DFT results

* Y6SbTe3S2 (C2/m): vdW-DF3-opt2 (remark: doubtful: it includes the strain energy of another functional's geometry) energy of formation -1.64 eV/atom
* YMo4Cu3O12 (Im-3): GGA-PBEsol energy of formation -1.73 eV/atom
* Zr4OsRu3Fe4Sn4 (P-43m): r2SCAN+rVV10 energy of formation -0.31 eV/atom
* Ti5IrGa2 (I4/mmm): HSE (remark: doubtful: it includes the strain energy of another functional's geometry) energy of formation -0.54 eV/atom
* ScIn3C2S2 (R-3m): PET-OMat-S (machine-learned potential) energy of formation 0.00 eV/atom
* WRh4Pt4 (I4/mmm): optPBE-vdW (remark: doubtful: it includes the strain energy of another functional's geometry) energy of formation -0.18 eV/atom
* Cs2CdGeO4 (I-4): HSE energy of formation -1.61 eV/atom
* beta-Mn-type Mo3Al2C: r2SCAN+SOC (remark: doubtful: it includes the strain energy of another functional's geometry) energy of formation -0.22 eV/atom
* MoPt3Cu2 (P4/mmm): r2SCAN+SOC (remark: doubtful: it includes the strain energy of another functional's geometry) energy of formation -0.24 eV/atom
* Hf3CoGa3 (C2/m): r2SCAN+rVV10 energy of formation -0.54 eV/atom
* BaSr3In2Ga2O10 (P1): MACE-MPA-0 (machine-learned potential) energy of formation -2.38 eV/atom
* Be2HgZnTe4 (P3m1): r²SCAN energy of formation -0.35 eV/atom
* NbSn2PtTe7Se (Pm): rev-vdW-DF2 energy of formation -0.22 eV/atom
* Bi5SbS3Te6 (Cm): r2SCAN+D3(BJ)+SOC energy of formation -0.20 eV/atom
* Ti8In2N4SeS (Imm2): PET-OMAD-S (machine-learned potential) energy of formation -1.45 eV/atom
* Mg4Te3S (Cm): LAK energy of formation -1.10 eV/atom